formula; space group; system; functional; remark; result
LaFe₄Al₈; I4/mmm; under biaxial strain of -0.75% in the (001) plane; AM05; -; net spin moment 0.44 μB/atom
Sr₂IrPt; R3m; -; PET-OMat-S (machine-learned potential); -; E_form -0.48 eV/atom
C₇H₈S; P2₁; biaxially strained by +3.6% in the (010) plane, cell otherwise fixed; r2SCAN+D4; -; electron effective mass m* 1.50 m₀
C₄H₄N₆O₅; P2₁/c; -; rVV10; -; E_form -0.20 eV/atom
GaAsS₄; I4̄; -; LDA; -; mean atomic volume 21.8 Å³ per atom
BaFe₄O₇; P6₃/m; -; PBEsol; "not the ground state; doubtful"; E_form -1.56 eV/atom
In₂GaTeSe₂; Cm; uniaxial strain ε = -3% along [100]; HSE06+D3; -; "a 20.42 angstrom; lattice constant b 4.071 angstrom; c 9.008 angstrom; density ρ 5.394 g/cc; mean nearest-neighbor separation 2.608 angstrom; min. Te–1NN distance 2.629 angstrom"
CsBe₄P₃; P4/mmm; -; MACE-MPA-0 (machine-learned potential); without LO-TO splitting; maximum zone-center phonon frequency (no LO-TO splitting) 601 cm⁻¹